lanthanum scandium oxide LaSc3O6 in Imm2, +1% biaxial (010) strain at constant perpendicular cell length
functional: mBJ
hole mass (harmonic mean over directions): 1.443 m_e

Nb4Ga3Al in Pmm2
functional: PET-OMat-S (machine-learned potential)
bulk modulus: 145 GPa

PbIn2Cl2Br2 in C2/m, (001) in-plane biaxial strain of -1.2%
functional: LDA
theoretical smallest direct gap: 1.720 eV

SnGePb4 in Cm
functional: PBEsol
density of states within about 0.2 eV of the Fermi level: 0.215 states/eV per atom

mercury thallium lead bromide HgTl2PbBr4 in C2/m
functional: PBEsol
formation energy: -0.81 eV/atom

Zr2Ti2BiSb in I4mm
functional: r2SCAN-L
volume: 21.2 Å³/atom

MnFeAl intermetallic in I4mm
functional: WC
theoretical band gap: 0.00 eV

rhombohedral GaLaO3, under 3 GPa
functional: MS1
theoretical smallest direct gap: 4.284 eV
lab value: GaLaO3 (orthorhombic perovskite, Pnma) at ambient pressure: band gap = 4.4 eV

lead tin titanium oxide Pb2SnTiO6 in P4/mmm
functional: r²SCAN
formation energy: -2.07 eV/atom

silver copper fluoride Ag2CuF4 in Cmce, (001) in-plane biaxial strain of +1%
functional: RS-DDH
largest spin moment on one atom: 0.786 μB

ordered CoGa0.75Al0.25 in R-3m, under 1.5 GPa
functional: PET-MAD-S 1.6 (machine-learned potential)
volume: 11.3 Å³/atom

Ga3In3P2As4 in P3m1
functional: r²SCAN
theoretical band gap: 0.43 eV